| formula | space group | theory | remark | magnetization M [μB/atom] |
|---|---|---|---|---|
| monoclinic Lu3InN4 | P2/c | r²SCAN | - | 0.00 |
| monoclinic LiFeO2 | C2/m | r²SCAN | the magnetic order is undecided | 0.00 |
| orthorhombic GdSn23O47F | Amm2 | r²SCAN | the magnetic order is undecided | 0.10 |
| cubic LiBiSe2 | Fd-3m | r2SCAN+rVV10 | - | 0.00 |
| orthorhombic CsZr4Si4Te4 | Cmmm | r²SCAN | - | 0.00 |
| CsGaTiGeO6 | C2 | r²SCAN | - | 0.00 |
| Hf11SnN16 | P-4 | r2SCANh | - | 0.00 |
| monoclinic AcNbO4 | Cc | HSE | - | 0.00 |
| tetragonal Ti11Mo5N15 | I4mm | r²SCAN | - | 0.00 |
| orthorhombic B4ON3F | Pnma | r2SCAN+rVV10 | - | 0.00 |
| orthorhombic K2AgNbS4 | Fddd | r2SCAN+rVV10 | - | 0.00 |
| orthorhombic Ba2LaCu3O7 | - | r²SCAN | - | 0.00 |
| monoclinic W5Mo3Se8S16 | C2 | HSE06+D3 | - | 0.00 |
| tetragonal Sn7Te8 | P4/mmm | r2SCAN+rVV10 | - | 0.00 |
| trigonal K3TaNb2O9 | P-3 | HSE | - | 0.00 |
| rhombohedral Zr5Hg4C2N2 | R-3m | r²SCAN | - | 0.00 |
| tetragonal YFe5Ge | P4/nmm | r²SCAN | the magnetic order is undecided | 1.88 |
| tetragonal NaCu2Ga3 | P4/nmm | r2SCAN+rVV10 | - | 0.00 |
| hexagonal Dy3Os4Zn5Al7 | P63/mmc | r²SCAN | 4f moments left out | 0.00 |
| monoclinic Zr3O3N2 | C2 | r²SCAN | - | 0.00 |
| hexagonal Zr2Ni12P7 | P-6 | r²SCAN | - | 0.00 |
| tetragonal Zn2MoO4 | P4122 | r²SCAN | - | 0.00 |
| CrSi2-type WAl2 | P6222 | HSE | - | 0.00 |
| Ti6V7C12 | R-3 | r²SCAN | - | 0.00 |